Compound; Symmetry; Case; measured; Functional; Result
nickel tungsten oxide (NiWO4); P2/c; +1% biaxial strain in the (010) plane; -; r²SCAN; "strong optical absorption onset E_onset at 10 μm⁻¹ 3.021 eV; power reflection coefficient at 589 nm 22.96 %; index of refraction n for 589 nm light 2.838; Im(ñ) at 589 nm 0.067; index of refraction n for 193 nm light 1.677; Im(ñ) at 193 nm 1.226"
cinnabar CdTe; P3121; -; CdTe (F-43m): refractive index = 2.7 (mid-IR optics); SCAN+rVV10; "strong optical absorption onset E_onset at 10 μm⁻¹ 2.304 eV; power reflection coefficient at 589 nm 36.06 %; index of refraction n for 589 nm light 3.986; Im(ñ) at 589 nm 0.272; index of refraction n for 193 nm light 1.147; Im(ñ) at 193 nm 2.067"
InBiSb2S3Te3; Cm; Cm order with 100% unlike pairs; -; PBE0; "strong optical absorption onset E_onset at 10 μm⁻¹ 1.914 eV; power reflection coefficient at 589 nm 50.57 %; Im(ñ) at 589 nm 1.336; index of refraction n for 193 nm light 1.161; Im(ñ) at 193 nm 1.817"
SbGaO3; Pnma; on the lattice of SbInO3; -; r²SCAN; "strong optical absorption onset E_onset at 10 μm⁻¹ 3.092 eV; power reflection coefficient at 589 nm 18.86 %; index of refraction n for 589 nm light 2.535; Im(ñ) at 589 nm 0.000; index of refraction n for 193 nm light 2.296; Im(ñ) at 193 nm 1.374"
Mg2Cd5S5Se2; Cm; -; -; TPSS; "strong optical absorption onset E_onset at 10 μm⁻¹ 3.003 eV; power reflection coefficient at 589 nm 19.79 %; index of refraction n for 589 nm light 2.582; Im(ñ) at 589 nm 0.213; index of refraction n for 193 nm light 2.090; Im(ñ) at 193 nm 1.528"
MgZnBiSbN4; Pc; +1% biaxial strain in the (001) plane; -; HSE; "strong optical absorption onset E_onset at 10 μm⁻¹ 2.426 eV; power reflection coefficient at 589 nm 27.82 %; index of refraction n for 589 nm light 3.232; Im(ñ) at 589 nm 0.001; index of refraction n for 193 nm light 2.169; Im(ñ) at 193 nm 1.536"
Ca2MgSi2S7; P-421m; -; -; GGA-PBEsol; "strong optical absorption onset E_onset at 10 μm⁻¹ 3.851 eV; power reflection coefficient at 589 nm 18.23 %; index of refraction n for 589 nm light 2.490; Im(ñ) at 589 nm 0.000; index of refraction n for 193 nm light 2.274; Im(ñ) at 193 nm 1.792"
orthorhombic BaCu2Se2; -; +3% biaxial strain in the (001) plane, other dimensions held; -; GGA-PBEsol; "strong optical absorption onset E_onset at 10 μm⁻¹ 1.719 eV; power reflection coefficient at 589 nm 35.73 %; index of refraction n for 589 nm light 3.773; Im(ñ) at 589 nm 0.837; index of refraction n for 193 nm light 1.822; Im(ñ) at 193 nm 2.158"
BeCaO2; I-42d; +1.5% biaxial strain in the (001) plane, other dimensions held; -; HSE; "strong optical absorption onset E_onset at 10 μm⁻¹ 7.333 eV; power reflection coefficient at 589 nm 7.810 %; index of refraction n for 589 nm light 1.776; Im(ñ) at 589 nm 0.000; index of refraction n for 193 nm light 2.103; Im(ñ) at 193 nm 0.004"
K3Ag3SbAs; R3m; -; -; SOGGA11; "strong optical absorption onset E_onset at 10 μm⁻¹ 1.720 eV; power reflection coefficient at 589 nm 35.77 %; index of refraction n for 589 nm light 3.747; Im(ñ) at 589 nm 0.894; index of refraction n for 193 nm light 0.974; Im(ñ) at 193 nm 1.197"
MgPbHg6Se8; Pm; on the lattice of CdPbHg6Se8; -; GGA-PBEsol; "strong optical absorption onset E_onset at 10 μm⁻¹ 1.505 eV; power reflection coefficient at 589 nm 31.00 %; index of refraction n for 589 nm light 3.252; Im(ñ) at 589 nm 0.879; index of refraction n for 193 nm light 1.867; Im(ñ) at 193 nm 1.895"
beta-copper(I) gallium oxide; -; -0.8% uniaxial strain along [001]; -; CAM-B3LYP; "strong optical absorption onset E_onset at 10 μm⁻¹ 4.611 eV; power reflection coefficient at 589 nm 9.592 %; index of refraction n for 589 nm light 1.897; Im(ñ) at 589 nm 0.000; index of refraction n for 193 nm light 2.061; Im(ñ) at 193 nm 0.457"
AuRhGeS4; Imma; -; -; LC-ωPBE; "strong optical absorption onset E_onset at 10 μm⁻¹ 5.753 eV; power reflection coefficient at 589 nm 20.39 %; index of refraction n for 589 nm light 2.647; Im(ñ) at 589 nm 0.000; index of refraction n for 193 nm light 4.022; Im(ñ) at 193 nm 1.056"
Sr2MgCl6; C2/m; -; -; HSE; "strong optical absorption onset E_onset at 10 μm⁻¹ 7.025 eV; power reflection coefficient at 589 nm 7.555 %; index of refraction n for 589 nm light 1.758; Im(ñ) at 589 nm 0.000; index of refraction n for 193 nm light 2.144; Im(ñ) at 193 nm 0.044"
AgBGeS4; I-4; -; -; vdW-DF2; "strong optical absorption onset E_onset at 10 μm⁻¹ 1.718 eV; power reflection coefficient at 589 nm 33.58 %; index of refraction n for 589 nm light 3.216; Im(ñ) at 589 nm 1.263; index of refraction n for 193 nm light 2.054; Im(ñ) at 193 nm 1.655"
BaAl2HfO6; R-3; -; -; TASK; "strong optical absorption onset E_onset at 10 μm⁻¹ 7.209 eV; power reflection coefficient at 589 nm 6.305 %; index of refraction n for 589 nm light 1.671; Im(ñ) at 589 nm 0.000; index of refraction n for 193 nm light 1.923; Im(ñ) at 193 nm 0.000"
PbAg2GeO4; I222; -; -; r²SCAN; "strong optical absorption onset E_onset at 10 μm⁻¹ 2.549 eV; power reflection coefficient at 589 nm 20.66 %; index of refraction n for 589 nm light 2.633; Im(ñ) at 589 nm 0.278; index of refraction n for 193 nm light 1.502; Im(ñ) at 193 nm 1.140"
PbN3I; P21/m; -; -; r²SCAN; "strong optical absorption onset E_onset at 10 μm⁻¹ 2.923 eV; power reflection coefficient at 589 nm 22.46 %; index of refraction n for 589 nm light 2.802; Im(ñ) at 589 nm 0.000; index of refraction n for 193 nm light 1.440; Im(ñ) at 193 nm 1.614"
ZnHgV2O7; C2/m; C2 order with 67% unlike pairs; -; HSE; "strong optical absorption onset E_onset at 10 μm⁻¹ 3.798 eV; power reflection coefficient at 589 nm 15.27 %; index of refraction n for 589 nm light 2.283; Im(ñ) at 589 nm 0.000; index of refraction n for 193 nm light 2.267; Im(ñ) at 193 nm 1.107"
Pb4O2TeSe; Amm2; -; -; r2SCAN+rVV10; "strong optical absorption onset E_onset at 10 μm⁻¹ 1.479 eV; power reflection coefficient at 589 nm 39.36 %; index of refraction n for 589 nm light 3.788; Im(ñ) at 589 nm 1.436; index of refraction n for 193 nm light 1.006; Im(ñ) at 193 nm 1.690"
CsRbI2O6; Pm; on the lattice of CsKI2O6; -; GGA-PBEsol; "strong optical absorption onset E_onset at 10 μm⁻¹ 3.173 eV; power reflection coefficient at 589 nm 15.60 %; index of refraction n for 589 nm light 2.306; Im(ñ) at 589 nm 0.000; index of refraction n for 193 nm light 1.882; Im(ñ) at 193 nm 0.690"
SrCu2GeO4; P3221; -; -; r²SCAN; "strong optical absorption onset E_onset at 10 μm⁻¹ 2.587 eV; power reflection coefficient at 589 nm 17.53 %; index of refraction n for 589 nm light 2.422; Im(ñ) at 589 nm 0.194; index of refraction n for 193 nm light 2.014; Im(ñ) at 193 nm 0.727"
Ga2Al2NAs3; P-4m2; +0.75% biaxial strain in the (001) plane; -; GAM; "strong optical absorption onset E_onset at 10 μm⁻¹ 1.667 eV; power reflection coefficient at 589 nm 31.32 %; index of refraction n for 589 nm light 3.373; Im(ñ) at 589 nm 0.723; index of refraction n for 193 nm light 1.388; Im(ñ) at 193 nm 2.589"
Bi2VAsO8; I-4; -; -; SCAN; "strong optical absorption onset E_onset at 10 μm⁻¹ 2.870 eV; power reflection coefficient at 589 nm 20.61 %; index of refraction n for 589 nm light 2.663; Im(ñ) at 589 nm 0.000; index of refraction n for 193 nm light 2.474; Im(ñ) at 193 nm 1.532"